Zn2In3AlO8 in #166 by SevenNet-0 (machine-learned potential) → polycrystalline shear modulus in the Voigt-Reuss-Hill approximation 55.56 GPa, Hill-averaged Young's modulus 147.8 GPa, elastic modulus C11 224.9 GPa, elastic modulus C12 111.2 GPa, elastic modulus C13 98.94 GPa, elastic modulus C33 239.6 GPa
In2AlSb3 in I-4m2 by PBE (remark: doubtful: the result may have an error that comes from the set-up or the analysis) → polycrystalline shear modulus in the Voigt-Reuss-Hill approximation 20.69 GPa, Hill-averaged Young's modulus 52.82 GPa, elastic modulus C11 69.79 GPa, elastic modulus C12 20.40 GPa, VRH Poisson's ratio 0.276, hardness (Vickers, empirical estimate) 3.124 GPa
ZnTe in F-43m by PBEsol (remark: doubtful) → polycrystalline shear modulus in the Voigt-Reuss-Hill approximation 24.09 GPa, Hill-averaged Young's modulus 62.89 GPa, elastic modulus C11 74.77 GPa, elastic modulus C12 43.44 GPa, elastic modulus C44 32.15 GPa, VRH Poisson's ratio 0.305 [lab value: shear modulus 23.5 GPa, Young's modulus 61.1 GPa, C11 71.3 GPa (300 K), C12 40.7 GPa (cubic), C44 31.2 GPa (300 K), Poisson's ratio 0.3]
ordered Hf0.25Zr0.75O2 in #21 by SevenNet-l3i5 (machine-learned potential) → polycrystalline shear modulus in the Voigt-Reuss-Hill approximation 39.17 GPa, Hill-averaged Young's modulus 109.4 GPa, VRH Poisson's ratio 0.397, polycrystalline longitudinal sound velocity 6.476 km/s, transverse wave speed c_T in a polycrystalline solid 2.677 km/s, elastic Debye temperature θ_D 368.3 K
AuCuNiSn in #25 by PET-OMat-S (machine-learned potential) → polycrystalline shear modulus in the Voigt-Reuss-Hill approximation 27.00 GPa, Hill-averaged Young's modulus 75.22 GPa, VRH Poisson's ratio 0.393, polycrystalline longitudinal sound velocity 3.631 km/s, transverse wave speed c_T in a polycrystalline solid 1.525 km/s, elastic Debye temperature θ_D 205.2 K
SbTaO4 in #65 by PBEsol → polycrystalline shear modulus in the Voigt-Reuss-Hill approximation 62.63 GPa, Hill-averaged Young's modulus 166.5 GPa
LiCa2GaO4 in #123 by MACE-MPA-0 (machine-learned potential) → polycrystalline shear modulus in the Voigt-Reuss-Hill approximation 53.09 GPa, Hill-averaged Young's modulus 135.1 GPa, elastic modulus C11 245.2 GPa, elastic modulus C12 120.4 GPa, elastic modulus C13 24.15 GPa, elastic modulus C33 138.2 GPa
NbMoAl10 in R-3 by PET-OMat-S (machine-learned potential) → polycrystalline shear modulus in the Voigt-Reuss-Hill approximation 80.77 GPa, Hill-averaged Young's modulus 193.3 GPa, elastic modulus C11 187.0 GPa, elastic modulus C12 31.27 GPa, elastic modulus C13 78.01 GPa, elastic modulus C33 229.2 GPa
NiAgAl2 in #160 by EAM (force field) (remark: doubtful: it relaxed to a cell whose proportions differ from the given one's by over 8%) → polycrystalline shear modulus in the Voigt-Reuss-Hill approximation 36.17 GPa, Hill-averaged Young's modulus 97.51 GPa, elastic modulus C11 168.0 GPa, elastic modulus C12 86.83 GPa, elastic modulus C13 74.76 GPa, elastic modulus C33 155.9 GPa
monteponite (CdO) by MACE-MPA-0 (machine-learned potential) → polycrystalline shear modulus in the Voigt-Reuss-Hill approximation 42.14 GPa, Hill-averaged Young's modulus 113.5 GPa, elastic modulus C11 179.0 GPa, elastic modulus C12 94.88 GPa, elastic modulus C44 42.18 GPa
TiMoS4 in #187 by GFN1-xTB (tight binding) (remark: doubtful: it relaxed to a cell whose proportions differ from the given one's by over 8%) → polycrystalline shear modulus in the Voigt-Reuss-Hill approximation 18.25 GPa, Hill-averaged Young's modulus 49.26 GPa, elastic modulus C11 138.7 GPa, elastic modulus C12 49.47 GPa, elastic modulus C13 15.43 GPa
HfSSe in #156 by PET-OMat-S+D3(BJ) (machine-learned potential) → polycrystalline shear modulus in the Voigt-Reuss-Hill approximation 28.64 GPa, Hill-averaged Young's modulus 69.60 GPa, elastic modulus C11 130.0 GPa, elastic modulus C12 27.97 GPa, elastic modulus C13 10.96 GPa, elastic modulus C33 50.27 GPa